Au3 K1 Sn3 (space group Pmmn, orthorhombic), (010) slab, 11.5 Å film
functional: PBEsol
density of states within about 0.2 eV of the Fermi energy: 0.376 states/eV per atom

As2 Ga1 In1 (space group P-4m2, tetragonal), (100) slab, 14.5 Å film
functional: HISS
EA: 4.0 eV

β-boron oxide, (010) slab, 4.6 Å film
functional: GAM
remark: doubtful: it includes the strain energy of another functional's geometry
surface energy per unit area: 0.3 J m⁻²
lab value: B2O3 (phase not stated): mean surface energy = 0.096 J/m² (solid)

Al3 Ca3 Ge2 Zn1 (space group P-62m, hexagonal), (10-10) slab, 6.0 Å film
functional: optB88-vdW
work function: 3.3 eV